Relaxed structures from a DFT study of the reaction NH2* + H2S → SH* + NH3 (surface group's replacement) on amorphous Si3N4 with 4.3 NH2 and 4.3 NH per nm²

They can include metastable forms, forms that only their symmetry keeps from distorting, and reference structures, such as a clean host or a free molecule. Many lattices were held, and may come from another functional. Learned potentials proposed many of the starting structures, and made any amorphous part.

A slab (30 H, 46 N, 1 S and 31 Si atoms), relaxed in r2SCAN+rVV10 with the first 39 atoms held:
108
Lattice="10.7284 0 0 0.5929 10.8538 0 0 0 25" pbc="T T F"
H 2.188 4.547 6
H 5.754 2.33 6.18
H 10.494 4.261 6.169
H 3.997 7.335 6.398
H 6.981 8.052 6.418
H 3.483 2.948 6.589
H 6.258 10.457 6.727
H 5.228 4.859 6.786
Si 1.007 4.577 6.898
H 1.956 8.568 7.009
H 10.335 1.802 7.179
N 3.734 6.919 7.282
Si 5.192 1.868 7.478
N 3.711 2.662 7.536
N 8.811 6.255 7.483
H 2.967 10.382 7.474
N 5.474 0.144 7.553
H 8.732 0.884 7.606
H 11.187 8.916 7.608
N 0.959 6.191 7.706
Si 7.428 7.49 7.714
N 8.138 0.096 7.828
Si 4.791 5.75 7.882
Si 2.231 7.385 7.867
N 10.335 8.554 8.019
N 1.193 3.546 8.275
Si 10.277 6.88 8.401
N 3.258 10.443 8.433
Si 10.619 2.415 8.501
N 6.178 6.616 8.522
Si 6.697 0.455 8.707
N 6.376 2.136 8.839
Si 2.889 3.427 8.774
Si 9.291 9.658 8.783
Si 8.696 4.95 8.914
N 7.897 8.588 8.904
N 9.094 3.269 8.985
N 3.942 4.813 9.137
N 2.371 7.853 9.543
Si 2.263 0.795 9.618
N 0.54 1.134 9.556
Si 3.487 9.261 9.629
Si 7.499 3.028 9.837
N 9.795 5.972 9.78
N 7.275 4.74 9.894
N 3.069 2.265 10.006
N 4.981 8.625 9.995
Si 6.639 8.917 10.039
Si 6.424 6.199 10.214
N 7.102 10.531 10.343
N 9.645 10.519 10.315
Si 3.922 5.091 10.828
N 3.43 10.559 10.808
Si 10.527 0.267 10.894
Si 1.966 7.062 11.103
N 7.037 7.588 11.097
N 5.013 6.283 11.245
N 2.299 5.339 11.289
Si 10.032 5.747 11.433
N 7.801 2.453 11.453
Si 8.425 10.338 11.511
Si 3.654 2.451 11.631
N 4.636 3.79 11.601
Si 4.703 7.943 11.611
N 0.964 9.68 11.607
N 10.516 4.111 11.763
N 11.109 7.051 11.754
N 3.037 7.988 12.14
N 4.743 1.271 12.247
N 10.499 1.361 12.261
Si 9.449 2.77 12.258
Si 4.386 10.704 12.263
Si 1.424 4.245 12.38
Si 10.637 8.574 12.419
N 8.96 8.86 12.373
Si 6.46 1.778 12.547
H 5.109 3.999 12.48
N 8.737 6.028 12.514
Si 7.918 7.508 12.543
N 2.22 2.708 12.6
N 5.268 9.275 12.582
Si 2.146 9.358 12.829
N 7.389 0.387 12.899
Si 1.289 1.38 13.24
H 8.538 5.303 13.194
N 2.947 10.816 13.312
H 5.757 9.112 13.457
H 7.869 10.677 13.73
N 6.239 2.912 13.801
N 9.095 3.252 13.894
N 0.864 8.803 13.872
N 1.239 4.846 13.995
N 7.026 7.625 14.029
H 7.034 3.446 14.125
H 0.899 5.799 14.064
H 6.386 6.867 14.243
H 9.87 3.783 14.292
H 8.783 2.533 14.535
H 5.536 2.752 14.512
H 2.017 4.718 14.635
H 0.983 8.114 14.603
H 7.599 7.8 14.846
N 0.955 1.622 14.924
H 0.222 2.27 15.174
H 0.812 0.742 15.409
H 2.512 2.443 15.62
S 3.596 3.189 16.055
H 3.406 2.876 17.344

A slab (30 H, 46 N, 1 S and 31 Si atoms), relaxed in r2SCAN+rVV10 with the first 39 atoms held:
108
Lattice="10.7284 0 0 0.5929 10.8538 0 0 0 25" pbc="T T F"
H 2.188 4.547 6
H 5.754 2.33 6.18
H 10.494 4.261 6.169
H 3.997 7.335 6.398
H 6.981 8.052 6.418
H 3.483 2.948 6.589
H 6.258 10.457 6.727
H 5.228 4.859 6.786
Si 1.007 4.577 6.898
H 1.956 8.568 7.009
H 10.335 1.802 7.179
N 3.734 6.919 7.282
Si 5.192 1.868 7.478
N 3.711 2.662 7.536
N 8.811 6.255 7.483
H 2.967 10.382 7.474
N 5.474 0.144 7.553
H 8.732 0.884 7.606
H 11.187 8.916 7.608
N 0.959 6.191 7.706
Si 7.428 7.49 7.714
N 8.138 0.096 7.828
Si 4.791 5.75 7.882
Si 2.231 7.385 7.867
N 10.335 8.554 8.019
N 1.193 3.546 8.275
Si 10.277 6.88 8.401
N 3.258 10.443 8.433
Si 10.619 2.415 8.501
N 6.178 6.616 8.522
Si 6.697 0.455 8.707
N 6.376 2.136 8.839
Si 2.889 3.427 8.774
Si 9.291 9.658 8.783
Si 8.696 4.95 8.914
N 7.897 8.588 8.904
N 9.094 3.269 8.985
N 3.942 4.813 9.137
N 2.371 7.853 9.543
Si 2.256 0.794 9.623
N 0.538 1.135 9.559
Si 3.484 9.264 9.63
Si 7.495 3.028 9.842
N 9.785 5.977 9.78
N 7.275 4.739 9.895
N 3.08 2.256 9.998
N 4.978 8.626 9.996
Si 6.638 8.918 10.038
Si 6.423 6.195 10.214
N 7.099 10.532 10.345
N 9.649 10.53 10.322
Si 3.915 5.081 10.824
N 3.408 10.551 10.823
Si 10.523 0.306 10.922
Si 1.964 7.039 11.075
N 7.027 7.591 11.101
N 2.28 5.321 11.237
N 5.013 6.27 11.246
Si 10.021 5.751 11.431
N 7.773 2.464 11.47
Si 8.424 10.353 11.508
Si 3.605 2.438 11.648
N 4.597 3.779 11.624
Si 4.706 7.932 11.603
N 11.107 7.054 11.719
N 0.941 9.708 11.654
N 10.498 4.124 11.761
N 3.033 7.957 12.125
N 4.714 1.264 12.266
N 10.473 1.405 12.263
Si 9.437 2.794 12.264
Si 1.417 4.228 12.349
Si 4.359 10.696 12.288
Si 10.628 8.555 12.393
N 8.955 8.87 12.381
H 5.059 4.006 12.5
N 8.73 6.04 12.514
Si 7.91 7.515 12.545
Si 6.431 1.781 12.55
N 2.147 2.667 12.562
N 5.255 9.263 12.586
Si 2.157 9.319 12.811
N 7.38 0.395 12.915
H 8.602 5.338 13.236
N 2.937 10.761 13.358
Si 1.266 1.342 13.453
H 5.714 9.094 13.476
H 7.725 10.623 13.674
N 6.197 2.873 13.844
N 9.095 3.279 13.906
N 1.328 4.996 13.902
H 1.333 6.006 13.863
N 0.879 8.695 13.867
N 7.023 7.632 14.038
H 9.703 0.665 14.239
H 6.926 3.488 14.172
H 6.357 6.888 14.222
H 9.898 3.73 14.345
H 8.67 2.622 14.547
H 5.408 2.768 14.464
H 1.018 7.919 14.502
H 1.938 4.666 14.637
H 0.586 10.272 14.607
N 10.614 0.462 14.65
H 7.616 7.73 14.854
S 2.026 2.308 15.344
H 10.637 0.789 15.61
H 1.778 1.358 16.263

A slab (30 H, 46 N, 1 S and 31 Si atoms), relaxed in r2SCAN+rVV10 with the first 39 atoms held:
108
Lattice="10.7284 0 0 0.5929 10.8538 0 0 0 25" pbc="T T F"
H 2.188 4.547 6
H 5.754 2.33 6.18
H 10.494 4.261 6.169
H 3.997 7.335 6.398
H 6.981 8.052 6.418
H 3.483 2.948 6.589
H 6.258 10.457 6.727
H 5.228 4.859 6.786
Si 1.007 4.577 6.898
H 1.956 8.568 7.009
H 10.335 1.802 7.179
N 3.734 6.919 7.282
Si 5.192 1.868 7.478
N 3.711 2.662 7.536
N 8.811 6.255 7.483
H 2.967 10.382 7.474
N 5.474 0.144 7.553
H 8.732 0.884 7.606
H 11.187 8.916 7.608
N 0.959 6.191 7.706
Si 7.428 7.49 7.714
N 8.138 0.096 7.828
Si 4.791 5.75 7.882
Si 2.231 7.385 7.867
N 10.335 8.554 8.019
N 1.193 3.546 8.275
Si 10.277 6.88 8.401
N 3.258 10.443 8.433
Si 10.619 2.415 8.501
N 6.178 6.616 8.522
Si 6.697 0.455 8.707
N 6.376 2.136 8.839
Si 2.889 3.427 8.774
Si 9.291 9.658 8.783
Si 8.696 4.95 8.914
N 7.897 8.588 8.904
N 9.094 3.269 8.985
N 3.942 4.813 9.137
N 2.371 7.853 9.543
Si 2.257 0.794 9.622
N 0.539 1.136 9.558
Si 3.483 9.264 9.632
Si 7.493 3.029 9.841
N 9.783 5.978 9.778
N 7.277 4.741 9.898
N 3.087 2.252 9.991
N 4.98 8.629 9.997
Si 6.639 8.92 10.039
Si 6.423 6.197 10.214
N 7.103 10.532 10.346
N 9.653 10.527 10.322
Si 3.918 5.078 10.826
N 3.406 10.552 10.826
Si 10.524 0.311 10.923
Si 1.969 7.037 11.082
N 7.029 7.592 11.105
N 5.013 6.271 11.246
N 2.286 5.318 11.255
Si 10.02 5.758 11.428
N 7.769 2.465 11.469
Si 8.428 10.353 11.509
Si 3.61 2.435 11.641
N 4.606 3.774 11.616
Si 4.709 7.935 11.604
N 11.107 7.058 11.709
N 0.939 9.721 11.672
N 10.487 4.131 11.762
N 3.036 7.964 12.124
N 4.717 1.264 12.264
N 10.471 1.417 12.256
Si 9.428 2.796 12.264
Si 1.406 4.207 12.34
Si 4.357 10.699 12.291
Si 10.635 8.554 12.398
N 8.96 8.872 12.386
Si 6.431 1.779 12.549
N 2.151 2.659 12.544
H 5.07 3.997 12.493
N 8.746 6.053 12.531
Si 7.912 7.522 12.551
N 5.255 9.267 12.588
Si 2.16 9.323 12.82
N 7.383 0.395 12.915
H 8.57 5.322 13.214
N 2.938 10.77 13.368
Si 1.254 1.348 13.451
H 5.72 9.098 13.475
H 7.729 10.624 13.674
N 6.197 2.877 13.839
N 9.082 3.272 13.908
N 1.253 4.871 13.934
N 0.896 8.662 13.868
H 0.814 5.781 13.986
N 7.021 7.639 14.041
H 9.67 0.584 14.194
H 6.937 3.471 14.181
H 6.357 6.894 14.225
H 9.909 3.672 14.353
H 1.078 7.846 14.439
H 8.664 2.59 14.53
H 5.413 2.762 14.466
H 2.06 4.842 14.543
N 10.575 0.417 14.631
H 0.573 10.234 14.635
H 7.615 7.738 14.857
S 1.874 2.299 15.407
H 10.576 0.791 15.575
H 1.942 1.138 16.081

A slab (30 H, 46 N, 1 S and 31 Si atoms), relaxed in r2SCAN+rVV10 with the first 39 atoms held:
108
Lattice="10.7284 0 0 0.5929 10.8538 0 0 0 25" pbc="T T F"
H 2.188 4.547 6
H 5.754 2.33 6.18
H 10.494 4.261 6.169
H 3.997 7.335 6.398
H 6.981 8.052 6.418
H 3.483 2.948 6.589
H 6.258 10.457 6.727
H 5.228 4.859 6.786
Si 1.007 4.577 6.898
H 1.956 8.568 7.009
H 10.335 1.802 7.179
N 3.734 6.919 7.282
Si 5.192 1.868 7.478
N 3.711 2.662 7.536
N 8.811 6.255 7.483
H 2.967 10.382 7.474
N 5.474 0.144 7.553
H 8.732 0.884 7.606
H 11.187 8.916 7.608
N 0.959 6.191 7.706
Si 7.428 7.49 7.714
N 8.138 0.096 7.828
Si 4.791 5.75 7.882
Si 2.231 7.385 7.867
N 10.335 8.554 8.019
N 1.193 3.546 8.275
Si 10.277 6.88 8.401
N 3.258 10.443 8.433
Si 10.619 2.415 8.501
N 6.178 6.616 8.522
Si 6.697 0.455 8.707
N 6.376 2.136 8.839
Si 2.889 3.427 8.774
Si 9.291 9.658 8.783
Si 8.696 4.95 8.914
N 7.897 8.588 8.904
N 9.094 3.269 8.985
N 3.942 4.813 9.137
N 2.371 7.853 9.543
Si 2.256 0.793 9.621
N 0.536 1.152 9.579
Si 3.483 9.262 9.628
Si 7.498 3.025 9.844
N 9.801 5.951 9.782
N 7.273 4.737 9.896
N 3.089 2.25 9.981
N 4.976 8.626 10.007
Si 6.636 8.91 10.037
Si 6.426 6.196 10.218
N 7.091 10.526 10.337
N 9.641 10.545 10.321
Si 3.924 5.093 10.822
N 3.415 10.551 10.81
Si 10.517 0.308 10.929
Si 1.965 7.061 11.089
N 7.045 7.586 11.092
N 2.302 5.347 11.272
N 5.013 6.284 11.256
Si 10.04 5.74 11.447
N 7.781 2.446 11.471
Si 8.411 10.355 11.496
Si 3.64 2.444 11.61
N 4.638 3.781 11.584
Si 4.687 7.945 11.616
N 0.949 9.708 11.62
N 11.099 7.072 11.687
N 10.531 4.118 11.846
N 4.722 1.26 12.236
N 3.019 7.985 12.153
N 10.46 1.363 12.325
Si 9.432 2.79 12.312
Si 4.349 10.702 12.275
Si 1.465 4.267 12.402
Si 10.626 8.564 12.358
N 8.951 8.881 12.371
Si 6.418 1.787 12.533
N 2.211 2.694 12.538
H 5.071 4.008 12.475
N 8.735 6.035 12.512
Si 7.919 7.511 12.538
N 5.261 9.274 12.592
Si 2.127 9.368 12.834
N 7.326 0.37 12.924
Si 1.294 1.444 13.35
H 8.639 5.35 13.259
N 2.926 10.813 13.33
H 5.624 9.085 13.522
H 7.453 10.543 13.523
N 6.156 2.857 13.841
N 8.954 3.273 13.909
N 1.509 5.088 13.921
N 0.832 8.734 13.862
H 2.286 5.73 14.025
N 7.037 7.626 14.04
H 6.827 3.541 14.155
H 6.387 6.865 14.211
H 8.735 0.167 14.306
H 8.417 2.576 14.414
H 5.322 2.779 14.402
H 0.988 7.894 14.414
H 9.802 3.405 14.47
H 1.453 4.472 14.729
H 10.567 9.924 14.717
H 7.655 7.675 14.844
N 9.978 10.74 15.063
H 10.09 0.686 15.253
S 0.882 1.976 15.295
H 9.466 10.498 15.905

A slab (30 H, 46 N, 1 S and 31 Si atoms), relaxed in r2SCAN+rVV10 with the first 39 atoms held:
108
Lattice="10.7284 0 0 0.5929 10.8538 0 0 0 25" pbc="T T F"
H 2.188 4.547 6
H 5.754 2.33 6.18
H 10.494 4.261 6.169
H 3.997 7.335 6.398
H 6.981 8.052 6.418
H 3.483 2.948 6.589
H 6.258 10.457 6.727
H 5.228 4.859 6.786
Si 1.007 4.577 6.898
H 1.956 8.568 7.009
H 10.335 1.802 7.179
N 3.734 6.919 7.282
Si 5.192 1.868 7.478
N 3.711 2.662 7.536
N 8.811 6.255 7.483
H 2.967 10.382 7.474
N 5.474 0.144 7.553
H 8.732 0.884 7.606
H 11.187 8.916 7.608
N 0.959 6.191 7.706
Si 7.428 7.49 7.714
N 8.138 0.096 7.828
Si 4.791 5.75 7.882
Si 2.231 7.385 7.867
N 10.335 8.554 8.019
N 1.193 3.546 8.275
Si 10.277 6.88 8.401
N 3.258 10.443 8.433
Si 10.619 2.415 8.501
N 6.178 6.616 8.522
Si 6.697 0.455 8.707
N 6.376 2.136 8.839
Si 2.889 3.427 8.774
Si 9.291 9.658 8.783
Si 8.696 4.95 8.914
N 7.897 8.588 8.904
N 9.094 3.269 8.985
N 3.942 4.813 9.137
N 2.371 7.853 9.543
Si 2.264 0.794 9.618
N 0.542 1.141 9.562
Si 3.487 9.261 9.629
Si 7.493 3.031 9.838
N 9.8 5.966 9.785
N 7.275 4.743 9.893
N 3.078 2.262 9.999
N 4.981 8.626 9.993
Si 6.638 8.92 10.038
Si 6.423 6.202 10.217
N 7.102 10.532 10.342
N 9.645 10.529 10.309
Si 3.92 5.094 10.822
N 3.428 10.557 10.809
Si 10.524 0.27 10.894
Si 1.967 7.07 11.102
N 7.021 7.598 11.112
N 5.008 6.283 11.241
N 2.297 5.344 11.278
Si 10.033 5.746 11.444
N 7.781 2.46 11.457
Si 8.427 10.339 11.505
Si 3.656 2.447 11.622
N 4.637 3.792 11.602
Si 4.713 7.944 11.613
N 0.967 9.683 11.601
N 10.519 4.108 11.803
N 0.386 7.049 11.761
N 3.038 7.999 12.136
N 4.739 1.266 12.24
N 10.477 1.359 12.267
Si 9.423 2.773 12.271
Si 4.377 10.704 12.268
Si 1.448 4.249 12.367
Si 10.643 8.576 12.416
N 8.971 8.863 12.352
Si 6.446 1.772 12.549
H 5.064 4.05 12.487
N 8.73 6.029 12.513
Si 7.926 7.517 12.549
N 2.224 2.701 12.581
N 5.245 9.272 12.605
Si 2.143 9.375 12.832
N 7.38 0.383 12.892
Si 1.264 1.401 13.226
H 8.573 5.317 13.222
N 2.937 10.84 13.313
H 5.846 9.134 13.414
H 7.882 10.683 13.732
N 6.2 2.819 13.874
N 8.994 3.228 13.891
N 0.864 8.813 13.869
N 1.504 4.947 13.964
N 7.075 7.692 14.042
H 6.831 3.558 14.141
H 0.985 5.81 14.079
H 5.31 2.845 14.347
H 6.407 6.971 14.306
H 8.473 2.528 14.411
H 9.835 3.427 14.426
H 3.982 7.324 14.443
H 3.155 5.578 14.641
H 0.981 8.155 14.627
H 1.242 4.289 14.694
N 0.778 1.839 14.83
H 7.676 7.883 14.836
H 10.699 1.321 15.159
S 4.179 6.274 15.258
H 1.522 1.701 15.506

A slab (30 H, 46 N, 1 S and 31 Si atoms), relaxed in r2SCAN+rVV10 with the first 39 atoms held:
108
Lattice="10.7284 0 0 0.5929 10.8538 0 0 0 25" pbc="T T F"
H 2.188 4.547 6
H 5.754 2.33 6.18
H 10.494 4.261 6.169
H 3.997 7.335 6.398
H 6.981 8.052 6.418
H 3.483 2.948 6.589
H 6.258 10.457 6.727
H 5.228 4.859 6.786
Si 1.007 4.577 6.898
H 1.956 8.568 7.009
H 10.335 1.802 7.179
N 3.734 6.919 7.282
Si 5.192 1.868 7.478
N 3.711 2.662 7.536
N 8.811 6.255 7.483
H 2.967 10.382 7.474
N 5.474 0.144 7.553
H 8.732 0.884 7.606
H 11.187 8.916 7.608
N 0.959 6.191 7.706
Si 7.428 7.49 7.714
N 8.138 0.096 7.828
Si 4.791 5.75 7.882
Si 2.231 7.385 7.867
N 10.335 8.554 8.019
N 1.193 3.546 8.275
Si 10.277 6.88 8.401
N 3.258 10.443 8.433
Si 10.619 2.415 8.501
N 6.178 6.616 8.522
Si 6.697 0.455 8.707
N 6.376 2.136 8.839
Si 2.889 3.427 8.774
Si 9.291 9.658 8.783
Si 8.696 4.95 8.914
N 7.897 8.588 8.904
N 9.094 3.269 8.985
N 3.942 4.813 9.137
N 2.371 7.853 9.543
Si 2.262 0.794 9.617
N 0.541 1.14 9.562
Si 3.487 9.261 9.63
Si 7.494 3.031 9.838
N 9.801 5.964 9.787
N 7.275 4.743 9.894
N 3.077 2.261 9.998
N 4.98 8.626 9.999
Si 6.638 8.917 10.04
Si 6.423 6.203 10.217
N 7.102 10.531 10.341
N 9.645 10.526 10.311
Si 3.923 5.097 10.821
N 3.425 10.558 10.809
Si 10.525 0.269 10.896
Si 1.964 7.072 11.1
N 7.032 7.592 11.105
N 5.01 6.286 11.242
N 2.296 5.346 11.267
Si 10.031 5.749 11.449
N 7.784 2.459 11.459
Si 8.426 10.336 11.506
Si 3.66 2.448 11.619
N 4.637 3.794 11.597
Si 4.701 7.943 11.62
N 0.965 9.683 11.605
N 10.52 4.112 11.819
N 11.112 7.051 11.762
N 3.031 7.996 12.14
N 4.739 1.266 12.237
N 10.482 1.358 12.269
Si 9.424 2.771 12.275
Si 4.376 10.704 12.264
Si 1.454 4.253 12.36
Si 10.638 8.577 12.417
N 8.965 8.861 12.358
Si 6.448 1.768 12.546
H 5.093 4.03 12.474
N 8.733 6.033 12.524
N 2.228 2.705 12.579
Si 7.916 7.516 12.552
N 5.253 9.276 12.594
Si 2.143 9.371 12.836
N 7.384 0.382 12.893
Si 1.269 1.406 13.224
H 8.565 5.316 13.225
N 2.937 10.838 13.314
H 5.798 9.125 13.44
H 7.865 10.668 13.723
N 6.193 2.833 13.853
N 8.995 3.211 13.901
N 1.557 4.989 13.943
N 0.857 8.817 13.872
H 1.109 5.898 14.008
N 7.042 7.68 14.035
H 6.857 3.523 14.167
H 6.328 6.984 14.25
H 8.487 2.491 14.406
H 5.352 2.786 14.407
H 9.843 3.391 14.432
H 3.271 5.299 14.522
H 0.961 8.158 14.631
H 1.229 4.387 14.693
N 0.794 1.87 14.825
H 7.637 7.795 14.848
H 10.76 1.315 15.197
S 4.493 5.489 15.175
H 1.565 1.812 15.483
H 4.01 6.504 15.907

A slab (30 H, 46 N, 1 S and 31 Si atoms), relaxed in r2SCAN+rVV10 with the first 39 atoms held:
108
Lattice="10.7284 0 0 0.5929 10.8538 0 0 0 25" pbc="T T F"
H 2.188 4.547 6
H 5.754 2.33 6.18
H 10.494 4.261 6.169
H 3.997 7.335 6.398
H 6.981 8.052 6.418
H 3.483 2.948 6.589
H 6.258 10.457 6.727
H 5.228 4.859 6.786
Si 1.007 4.577 6.898
H 1.956 8.568 7.009
H 10.335 1.802 7.179
N 3.734 6.919 7.282
Si 5.192 1.868 7.478
N 3.711 2.662 7.536
N 8.811 6.255 7.483
H 2.967 10.382 7.474
N 5.474 0.144 7.553
H 8.732 0.884 7.606
H 11.187 8.916 7.608
N 0.959 6.191 7.706
Si 7.428 7.49 7.714
N 8.138 0.096 7.828
Si 4.791 5.75 7.882
Si 2.231 7.385 7.867
N 10.335 8.554 8.019
N 1.193 3.546 8.275
Si 10.277 6.88 8.401
N 3.258 10.443 8.433
Si 10.619 2.415 8.501
N 6.178 6.616 8.522
Si 6.697 0.455 8.707
N 6.376 2.136 8.839
Si 2.889 3.427 8.774
Si 9.291 9.658 8.783
Si 8.696 4.95 8.914
N 7.897 8.588 8.904
N 9.094 3.269 8.985
N 3.942 4.813 9.137
N 2.371 7.853 9.543
Si 2.262 0.794 9.617
N 0.54 1.144 9.568
Si 3.485 9.261 9.629
Si 7.497 3.029 9.84
N 9.802 5.96 9.788
N 7.273 4.74 9.892
N 3.08 2.259 9.994
N 4.978 8.625 10.001
Si 6.637 8.912 10.038
Si 6.425 6.199 10.219
N 7.095 10.529 10.335
N 9.641 10.538 10.311
Si 3.917 5.1 10.822
N 3.425 10.558 10.808
Si 10.523 0.275 10.901
Si 1.96 7.069 11.099
N 7.039 7.589 11.101
N 2.29 5.348 11.263
N 5.011 6.284 11.25
N 7.789 2.458 11.464
Si 10.033 5.742 11.451
Si 8.416 10.348 11.496
Si 3.649 2.45 11.617
N 4.632 3.793 11.594
Si 4.695 7.944 11.617
N 0.964 9.683 11.597
N 10.527 4.115 11.839
N 11.105 7.056 11.754
N 3.027 7.995 12.143
N 4.733 1.27 12.239
N 10.472 1.35 12.286
Si 9.432 2.778 12.289
Si 4.372 10.706 12.264
Si 1.47 4.267 12.398
Si 10.633 8.58 12.405
N 8.959 8.876 12.355
Si 6.437 1.782 12.539
H 5.07 4.038 12.477
N 8.712 6.021 12.507
Si 7.924 7.518 12.547
N 2.22 2.696 12.569
N 5.26 9.278 12.587
Si 2.138 9.372 12.832
N 7.359 0.385 12.896
Si 1.27 1.408 13.236
H 8.623 5.352 13.265
N 2.937 10.833 13.316
H 5.728 9.098 13.472
H 7.667 10.61 13.639
N 6.194 2.844 13.855
N 8.999 3.2 13.921
N 1.63 4.991 13.95
N 0.847 8.823 13.864
H 1.363 5.961 14.045
N 7.089 7.69 14.056
H 6.892 3.497 14.177
H 8.538 2.449 14.427
H 5.329 2.841 14.371
H 9.853 3.4 14.439
H 6.548 6.908 14.403
H 0.938 8.17 14.631
H 9.542 10.719 14.568
H 1.341 4.443 14.75
N 0.818 1.885 14.834
H 7.662 8.066 14.805
H 0.083 1.324 15.259
H 1.61 1.87 15.468
S 9.526 10.402 15.875
H 7.911 0.38 16.135

A slab (30 H, 46 N, 1 S and 31 Si atoms), relaxed in r2SCAN+rVV10 with the first 39 atoms held:
108
Lattice="10.7284 0 0 0.5929 10.8538 0 0 0 25" pbc="T T F"
H 2.188 4.547 6
H 5.754 2.33 6.18
H 10.494 4.26 6.169
H 3.997 7.335 6.398
H 6.981 8.052 6.418
H 3.483 2.948 6.589
H 6.258 10.457 6.727
H 5.228 4.858 6.786
Si 1.007 4.578 6.898
H 1.956 8.568 7.009
H 10.335 1.802 7.178
N 3.734 6.919 7.282
Si 5.192 1.868 7.478
N 3.711 2.662 7.536
N 8.811 6.255 7.483
H 2.967 10.382 7.474
N 5.474 0.144 7.553
H 8.732 0.884 7.606
H 11.187 8.916 7.608
N 0.959 6.191 7.706
Si 7.428 7.49 7.714
N 8.138 0.096 7.828
Si 4.791 5.75 7.882
Si 2.231 7.385 7.867
N 10.335 8.554 8.019
N 1.193 3.546 8.276
Si 10.277 6.88 8.401
N 3.258 10.443 8.433
Si 10.619 2.415 8.501
N 6.178 6.616 8.522
Si 6.696 0.455 8.708
N 6.376 2.136 8.84
Si 2.89 3.427 8.774
Si 9.291 9.658 8.783
Si 8.696 4.95 8.914
N 7.897 8.588 8.904
N 9.094 3.269 8.985
N 3.942 4.813 9.137
N 2.371 7.853 9.543
Si 2.263 0.794 9.618
N 0.542 1.141 9.563
Si 3.487 9.261 9.629
Si 7.493 3.031 9.838
N 9.8 5.966 9.785
N 7.274 4.743 9.893
N 3.079 2.262 9.999
N 4.981 8.626 9.994
Si 6.638 8.919 10.038
Si 6.423 6.202 10.217
N 7.102 10.532 10.342
N 9.644 10.528 10.31
Si 3.921 5.095 10.822
N 3.428 10.557 10.809
Si 10.524 0.27 10.895
Si 1.967 7.07 11.103
N 7.022 7.597 11.111
N 5.008 6.284 11.24
N 2.297 5.345 11.277
Si 10.033 5.747 11.444
N 7.782 2.461 11.458
Si 8.426 10.338 11.506
Si 3.657 2.448 11.622
N 4.637 3.793 11.604
Si 4.712 7.944 11.613
N 0.966 9.683 11.602
N 10.519 4.108 11.803
N 0.385 7.049 11.762
N 3.038 7.999 12.137
N 4.739 1.266 12.24
N 10.477 1.358 12.268
Si 9.423 2.773 12.271
Si 4.377 10.704 12.267
Si 1.448 4.248 12.364
Si 10.642 8.575 12.417
N 8.97 8.862 12.355
Si 6.446 1.772 12.549
H 5.059 4.053 12.49
N 8.731 6.028 12.513
Si 7.925 7.516 12.549
N 2.224 2.701 12.58
N 5.245 9.273 12.604
Si 2.143 9.375 12.832
N 7.38 0.383 12.891
Si 1.264 1.402 13.225
H 8.573 5.315 13.221
N 2.937 10.84 13.312
H 5.844 9.134 13.415
H 7.884 10.686 13.733
N 6.203 2.815 13.879
N 8.995 3.229 13.891
N 0.864 8.814 13.869
N 1.506 4.947 13.962
N 7.068 7.683 14.04
H 6.83 3.562 14.134
H 0.989 5.813 14.076
H 5.309 2.853 14.341
H 6.391 6.964 14.29
H 8.471 2.533 14.412
H 9.837 3.426 14.426
H 3.984 7.3 14.465
H 3.142 5.558 14.628
H 0.98 8.157 14.629
H 1.24 4.291 14.692
N 0.779 1.841 14.83
H 7.663 7.858 14.841
H 10.701 1.322 15.159
S 4.183 6.229 15.251
H 1.524 1.706 15.506

A slab (27 H, 45 N, 1 S and 31 Si atoms), relaxed in r2SCAN+rVV10 with the first 39 atoms held:
104
Lattice="10.7284 0 0 0.5929 10.8538 0 0 0 25" pbc="T T F"
H 2.188 4.547 6
H 5.754 2.33 6.18
H 10.494 4.261 6.169
H 3.997 7.335 6.398
H 6.981 8.052 6.418
H 3.483 2.948 6.589
H 6.258 10.457 6.727
H 5.228 4.859 6.786
Si 1.007 4.577 6.898
H 1.956 8.568 7.009
H 10.335 1.802 7.179
N 3.734 6.919 7.282
Si 5.192 1.868 7.478
N 3.711 2.662 7.536
N 8.811 6.255 7.483
H 2.967 10.382 7.474
N 5.474 0.144 7.553
H 8.732 0.884 7.606
H 11.187 8.916 7.608
N 0.959 6.191 7.706
Si 7.428 7.49 7.714
N 8.138 0.096 7.828
Si 4.791 5.75 7.882
Si 2.231 7.385 7.867
N 10.335 8.554 8.019
N 1.193 3.546 8.275
Si 10.277 6.88 8.401
N 3.258 10.443 8.433
Si 10.619 2.415 8.501
N 6.178 6.616 8.522
Si 6.697 0.455 8.707
N 6.376 2.136 8.839
Si 2.889 3.427 8.774
Si 9.291 9.658 8.783
Si 8.696 4.95 8.914
N 7.897 8.588 8.904
N 9.094 3.269 8.985
N 3.942 4.813 9.137
N 2.371 7.853 9.543
Si 2.26 0.793 9.617
N 0.539 1.14 9.563
Si 3.487 9.261 9.629
Si 7.495 3.03 9.838
N 9.803 5.957 9.785
N 7.272 4.741 9.889
N 3.074 2.262 9.998
N 4.98 8.624 9.996
Si 6.639 8.918 10.039
Si 6.426 6.201 10.217
N 7.101 10.532 10.343
N 9.643 10.522 10.314
Si 3.923 5.097 10.823
N 3.429 10.559 10.806
Si 10.521 0.271 10.898
Si 1.96 7.077 11.1
N 7.038 7.591 11.098
N 5.014 6.284 11.249
N 2.296 5.348 11.275
Si 10.035 5.755 11.448
N 7.786 2.463 11.46
Si 8.423 10.338 11.511
Si 3.652 2.446 11.621
N 4.628 3.792 11.6
Si 4.699 7.945 11.613
N 0.964 9.693 11.618
N 11.104 7.066 11.738
N 10.526 4.12 11.832
N 3.034 7.996 12.137
N 4.737 1.268 12.242
N 10.473 1.362 12.268
Si 9.426 2.776 12.281
Si 4.377 10.702 12.262
Si 1.456 4.253 12.367
Si 10.64 8.579 12.425
N 8.96 8.866 12.374
Si 6.446 1.776 12.546
H 5.084 4.019 12.479
N 8.716 6.021 12.5
Si 7.92 7.512 12.543
N 2.214 2.694 12.578
N 5.264 9.276 12.585
Si 2.14 9.361 12.847
N 7.385 0.393 12.898
Si 1.262 1.386 13.228
H 8.614 5.347 13.251
N 2.944 10.829 13.314
H 5.764 9.112 13.455
H 7.854 10.674 13.722
N 6.192 2.867 13.835
N 9.009 3.222 13.909
N 0.865 8.784 13.878
N 7.04 7.638 14.036
H 6.918 3.475 14.183
S 1.561 5.199 14.321
H 6.408 6.877 14.259
H 5.373 2.795 14.418
H 9.827 3.557 14.41
H 8.598 2.475 14.46
H 0.99 8.029 14.541
N 0.782 1.768 14.846
H 7.631 7.808 14.841
H 1.329 4.027 14.949
H 10.652 1.312 15.131
H 1.497 1.521 15.522
